compound	space group	theory	result
CaSnSiO5	C2/c	r2SCAN	effective mass of electrons 0.45 m0
Sr₄Cu₃Zn	#160	r2SCAN	mean atomic volume 32.0 A^3/atom
Mg₅Cu₂Ge	#140	r2SCAN	magnetization M 0.00 Bohr magnetons per atom
Cs₂PdBr₄	#123	r²SCAN+rVV10	ρ_calc 4.03 g/cm^3; energy relative to the most stable decomposition products 21 meV atom⁻¹; cohesive energy per atom 3.07 eV per atom